With GGA-PBE, we obtain for CoNiSi4 (C2/m) (+2.25% shear strain between [010] and [001]) a calculated band gap of 0.00 eV. With PBE+U, we obtain for EuFe₆Co₆B₆ (R3̄m) a largest on-site spin moment of 6.670 Bohr magnetons.